Calculated properties

formula & symmetry & case & theory & remark & result \\
\hline
otherwise uncovered (001) face of silicon in its 2×1 reconstruction & - & loss peak (mostly the antisymmetric Si-H stretch of SiH2 bonded to Ge and Si) in the infrared difference spectrum (after less before, reacting groups only, field normal to the surface, 20 cm-1 line width) of the step SiH2* → SiH* + H* (bridging neighbouring atoms of two dimers in one row (Si and Ge)), supercell cross-section 2.4 nm² & r2SCAN+rVV10 & the product may have lower forms & harm. freq. 2179 1/cm \\
α-cristobalite SiO$_{2}$(101) with a single-silanol density of 4.9 nm⁻² & - & band of the symmetric C-H stretch of CH3 bonded to O (2 modes per cell) at the reacting site after the step O-H* + Si(nPr)(OMe)3 → O-Si(nPr)(OMe)2* + MeOH, supercell cross-section 1.6 nm² & rev-vdW-DF2 & such values missed their lab check in r2SCAN+rVV10; the product may have lower forms & harmonic vibrational frequency (intensity-weighted average) 2932 1/cm \\
m-hafnium dioxide & - & Sr-C pair (Sr$_{\mathrm{Hf}}$–C$_{\mathrm{O}}$), charge +2, at a 3-fold site of O, C1 symmetry, local vibrational mode: the highest of 3, mainly a stretch of O-C & r2SCAN & its lab check passed, but had no case like this & harm. freq. 1311 1/cm; harmonic wavenumber ν̃ with the defect's carbon-12 atom replaced by carbon-13 1280 1/cm; harmonic LVM frequency with one ¹⁶O located 1.30 Å from the defect C replaced by ¹⁸O 1288 1/cm \\
beta-trisilicon tetranitride & - & O-C pair (O$_{\mathrm{N}}$–C$_{\mathrm{Si}}$), charge 0, Cs symmetry, local vibrational mode: the only one, mainly a stretch of N-C & RPBE at r2SCAN's lattice & may lie within the host's longitudinal optical band & harm. freq. 1164 1/cm \\
HfZrO4 & Pc & interstitial H next to interstitial O, polar orthorhombic phase, Hf and Zr in alternate (001) planes, charge -1, at a 3-fold site of O, C1 symmetry, local vibrational mode: the 3rd highest of 3 found about its light atoms, a bend or wag of H across its bond to O & HSE06 at r2SCAN's lattice & further local modes may be missing & harm. freq. 920 1/cm \\
4H-carborundum & - & H-Si pair (H$_{\mathrm{i}}$–Si$_{\mathrm{C}}$), 4H polytype, charge +1, Cs symmetry, local vibrational mode: the 2nd highest of 3 & PBEsol at r2SCAN's lattice & - & harm. freq. 1101 1/cm \\
cubic yttrium(III) oxide & - & Y-site Si (Si$_{\mathrm{Y}}$), charge +1, C2 symmetry, local vibrational mode: the highest of 4 & r2SCAN & its lab check passed, but had no case like this & harm. freq. 782 1/cm; wavenumber ν̃ in the harmonic approximation (Si-30 replacing Si-28 on the defect's Si site) 770 1/cm \\
alpha-germanium & - & H-N pair (H$_{\mathrm{i}}$–N$_{\mathrm{Ge}}$), at the measured lattice, charge 0, C3v symmetry, local vibrational mode: the 4th highest of 4, 2-fold degenerate & r2SCAN & - & harm. freq. 397 1/cm; wavenumber ν̃ in the harmonic approximation for ²H on the defect's H site 392 1/cm; harmonic wavenumber after ¹⁴N → ¹⁵N isotopic substitution at the defect N atom 386 1/cm \\
hydroxylated MgO(111), with 13.1 bridging OH per nm² & - & band of the bend of OH bonded to three Mg (the lower in wavenumber of 2 such; 2 modes per cell) at the reacting site after the step O-H* + HfCl4 → O-HfCl3* + HCl, supercell cross-section 0.9 nm² & r2SCAN+rVV10 & such values missed their lab check in r2SCAN+rVV10; the product may have lower forms; less sure, as it couples to atoms that were held & harmonic vibrational frequency (intensity-weighted average) 690 1/cm; harmonic frequency of the deuterated isotopologue (D replacing H) 530 1/cm \\
wurtzite GaN & P63mc & Sc on Ga's site next to interstitial H, charge -1, Cs symmetry, local vibrational mode: the 2nd highest of 4 & r2SCAN & - & harm. freq. 1372 1/cm; wavenumber ν̃ in the harmonic approximation for ²H on the defect's H site 996 1/cm \\
gaseous Ru(N2)⁻ & - & doublet, anion of: (dinitrogen)ruthenium & ωB97X-D3(BJ) & - & harmonic vibrational wavenumber (mode 1 of 4, in increasing order) 349 1/cm; harmonic vibrational wavenumber (mode 2 of 4, in increasing order) 351 1/cm; harmonic vibrational wavenumber (mode 3 of 4, in increasing order) 514 1/cm; harmonic vibrational wavenumber (mode 4 of 4, in increasing order) 2135 1/cm \\
α-aluminium oxide & R$\bar{3}$c & N-C pair (N$_{\mathrm{O}}$–C$_{\mathrm{Al}}$), charge 0, C1 symmetry, local vibrational mode: the 2nd highest of 3 & HSE06 at r2SCAN's lattice & its lab check passed, but had no case like this & harm. freq. 1197 1/cm \\